Calculated properties

DFT (r2SCAN) run on Pd2PtSn3Y3 (space group P-62m) finished: lightness (L*) = 74, color coordinate a* = 5, CIE b* = 1, chroma C* = 5